{"formula": "Hf2S (10-10)", "sg": "P63/mmc, #194", "case": "5.9 Å slab", "xc": "PBEsol", "remark": "doubtful: it includes the strain energy of another functional's geometry", "surface energy [J/m²]": 2.30}
{"formula": "Al2Zn (10-10)", "sg": "P-3m1, #164", "case": "14.5 Å slab", "xc": "PBE", "surface energy [J/m²]": 0.94}
{"formula": "BiKO3 (11-20)", "sg": "R-3c, #167", "case": "6.0 Å slab", "xc": "SCAN", "remark": "doubtful: it includes the strain energy of another functional's geometry", "surface energy [J/m²]": 0.68}
{"formula": "ordered In0.5Ga0.5As0.5Sb0.5 (11-20)", "sg": "P3m1, #156", "case": "6.5 Å slab", "xc": "PET-OMAD-S (machine-learned potential)", "surface energy [J/m²]": 0.36}
{"formula": "ε-Ti2N (100)", "sg": "P42/mnm, #136", "case": "9.9 Å slab", "xc": "PET-MAD-S 1.6 (machine-learned potential)", "surface energy [J/m²]": 2.94}
{"formula": "Au2Cu5", "sg": "C2/m", "case": "(100) surface, 4.4 Å film", "xc": "PET-OMat-S (machine-learned potential)", "surface energy [J/m²]": 1.25}
{"formula": "fcc Co (110)", "case": "10.0 Å slab", "xc": "PET-OMat-S (machine-learned potential)", "surface energy [J/m²]": 2.50, "experimental value": "Co (Fm-3m): mean surface energy 2.282 J/m² (high temperature, near melting point)"}
{"formula": "wurtzite AlP (10-10)", "sg": "P63mc, #186", "case": "10.0 Å slab", "xc": "LDA", "surface energy [J/m²]": 0.98}
{"formula": "GaCaGeH (11-20)", "sg": "P3m1, #156", "case": "10.4 Å slab", "xc": "LAK", "remark": "doubtful: it includes the strain energy of another functional's geometry", "surface energy [J/m²]": 0.76}
{"formula": "Fe2P-type BaCl2 (10-10)", "case": "6.9 Å slab", "xc": "r²SCAN", "surface energy [J/m²]": 0.34}
{"formula": "M'-type TaYO4 (010)", "case": "16.3 Å slab", "xc": "MACE-MPA-0+D3(BJ) (machine-learned potential)", "surface energy [J/m²]": 0.93}
{"formula": "scheelite-type MoSrO4 (001)", "sg": "I41/a, #88", "case": "9.1 Å slab", "xc": "PET-OMat-S (machine-learned potential)", "surface energy [J/m²]": 0.37}
{"formula": "Cu2As (100)", "sg": "P4/nmm, #129", "case": "3.8 Å slab", "xc": "MACE-MPA-0 (machine-learned potential)", "surface energy [J/m²]": 0.61}
{"formula": "NiVSi (110)", "sg": "F-43m, #216", "case": "7.7 Å slab", "xc": "PBEsol", "surface energy [J/m²]": 2.18}
{"formula": "Sc3AlN4", "sg": "C2/m", "case": "(010) surface, 7.7 Å film", "xc": "PET-MAD-S 1.6 (machine-learned potential)", "surface energy [J/m²]": 3.01}
{"formula": "Sn3PbO8 (010)", "sg": "Cmmm, #65", "case": "10.4 Å slab", "xc": "PET-MAD-S 1.6 (machine-learned potential)", "surface energy [J/m²]": 1.12}
{"formula": "TaWN2", "sg": "Pmc21", "case": "(010) surface, 17.5 Å film", "xc": "PBE", "surface energy [J/m²]": 2.44}
{"formula": "Al2NiTa (100)", "sg": "I-4m2, #119", "case": "5.6 Å slab", "xc": "LDA", "surface energy [J/m²]": 2.21}
{"formula": "Zr3C2N (10-10)", "sg": "P-31m, #162", "case": "14.6 Å slab", "xc": "PBEsol", "surface energy [J/m²]": 2.93}
{"formula": "AlGa2As2Sb (11-20)", "sg": "P3m1, #156", "case": "4.2 Å slab", "xc": "PET-OMat-S (machine-learned potential)", "surface energy [J/m²]": 0.43}
{"formula": "rock-salt BiY (001)", "case": "6.3 Å slab", "xc": "WC", "remark": "doubtful: it includes the strain energy of another functional's geometry", "surface energy [J/m²]": 0.58}
{"formula": "B1 CeS (110)", "case": "4.0 Å slab", "xc": "r²SCAN", "surface energy [J/m²]": 1.34}
{"formula": "Ni3Fe2Mn (001)", "sg": "P2/m, #10", "case": "18.2 Å slab", "xc": "PBE", "remark": "doubtful: it includes the strain energy of another functional's geometry", "surface energy [J/m²]": 2.38}
{"formula": "ordered Ga0.6Al0.4As (100)", "sg": "Imm2, #44", "case": "8.1 Å slab", "xc": "LDA", "remark": "doubtful: it includes the strain energy of another functional's geometry", "surface energy [J/m²]": 0.84}
{"formula": "PdPtFe2 (110)", "sg": "P4/mmm, #123", "case": "5.8 Å slab", "xc": "PET-OMat-S (machine-learned potential)", "surface energy [J/m²]": 2.01}
{"formula": "CuNi (100)", "sg": "C2/m, #12", "case": "12.1 Å slab", "xc": "PBEsol", "surface energy [J/m²]": 1.99}
{"formula": "Ga2NAs", "sg": "P3m1", "case": "(11-20) surface, 5.4 Å film", "xc": "PET-MAD-S 1.6 (machine-learned potential)", "surface energy [J/m²]": 0.39}
{"formula": "In2GaAs3", "sg": "I-4m2", "case": "(100) surface, 8.4 Å film", "xc": "PBE", "remark": "doubtful: it includes the strain energy of another functional's geometry", "surface energy [J/m²]": 0.46}
{"formula": "Fe2O3", "sg": "R-3c", "case": "(0001) surface, 4.4 Å film", "xc": "r2SCAN+rVV10", "remark": "doubtful: it includes the strain energy of another functional's geometry", "surface energy [J/m²]": 1.45, "experimental value": "Fe2O3 (R-3c): mean surface energy 1.357 J/m²"}
{"formula": "ordered TaAs0.5P0.5 (010)", "sg": "Imm2, #44", "case": "8.5 Å slab", "xc": "PBE", "surface energy [J/m²]": 2.57}
{"formula": "Ti3N2 (0001)", "sg": "R-3c, #167", "case": "4.8 Å slab", "xc": "PBEsol", "surface energy [J/m²]": 3.10}
{"formula": "MoW2Si6 (010)", "sg": "Fmmm, #69", "case": "7.9 Å slab", "xc": "PBE", "surface energy [J/m²]": 2.38}